- In₂MnHgF₆ in Fm3̄m: PBEsol+SOC magnetization M 0.3 μB/atom
- Fe₂SnPb in Imm2: r²SCAN magnetization M 1.3 μB/atom
- wolframite-type nickel molybdate, (010) biaxial strain, ε = -1%: optB88-vdW (remark: not the ground state) magnetization M 0.3 μB/atom
- LiFeF₄ in Cmmm, +1.6% [100] uniaxial strain: PBEsol+SOC magnetization M 0.0 μB/atom
- La₂TiTe in R3̄m: PBEsol (remark: not the ground state) magnetization M 0.5 μB/atom
- Fe₆SnGe in P4/mmm: r²SCAN magnetization M 2.0 μB/atom
- Ir₂Cu₂Ni in R3̄m, at the lattice parameters of Ir₂Cu₂Pd: r²SCAN magnetization M 0.1 μB/atom
- BeMn₃S₄ in Cm: PBEsol magnetization M 0.0 μB/atom
- MnCu in P4/mmm: OFR2 magnetization M 0.0 μB/atom
- L12 FePt3 in Pm-3m: r²SCAN (remark: not the ground state) magnetization M 1.2 μB/atom [lab value: FePt3 (disordered fcc, Fm-3m): saturation moment per atom 1 μB (disordered by cold working, low temperature)]
- CaLa₂VO₆ in R3̄: r²SCAN+rVV10 magnetization M 0.1 μB/atom
- Sr₂MnSnO₆ in I4/m, (001) biaxial strain, ε = -2.4%: AK13 magnetization M 0.3 μB/atom
- CoNiAg in I4mm: PBEsol magnetization M 0.8 μB/atom
- Heusler Co₂MnGa, (111) biaxial strain, ε = -1%: PBEsol magnetization M 1.0 μB/atom [lab value: unstrained Co2MnGa (cubic Heusler, Fm-3m): saturation moment per atom 1.01 μB]
- CuC₂N₂Se₂ in P1̄, at the lattice parameters of CuC₂N₂S₂: TASK magnetization M 0.1 μB/atom
- GeCu₂O₄ in C2/c, +2.4% [100] uniaxial strain: B1WC magnetization M 0.0 μB/atom
- MgNi2Zn3 in P6/mmm, on the lattice of MgPd2Zn3: r²SCAN+rVV10 magnetization M 0.0 μB/atom
- CoAl₂Cu in P4/mmm: r²SCAN+rVV10 magnetization M 0.2 μB/atom
- MnAu₂ in I4/mmm: vdW-DF-cx magnetization M 1.3 μB/atom [lab value: saturation moment per atom 1.16 μB (tetragonal, in a saturating field, field-induced ferromagnetic state, extrapolated to infinite field and 0 K, magnetization)]
- Co₂FePd₅ in I4/mmm: PBEsol magnetization M 1.1 μB/atom
- PdFeOTe in P4/nmm: HSE06 (remark: doubtful: it relaxed to a cell whose proportions differ from the given one's by over 8%) magnetization M 1.1 μB/atom
- V₂MnIr₃ in P4/mmm: vdW-DF (remark: doubtful) magnetization M 0.4 μB/atom
- Sc₂TiSe₄ in Cmmm, at the lattice parameters of Sc₂HfSe₄: HISS magnetization M 0.2 μB/atom
- Sc₃TiIn₄ in I4/mmm, at the lattice parameters of LuSc₃In₄: r²SCAN magnetization M 0.3 μB/atom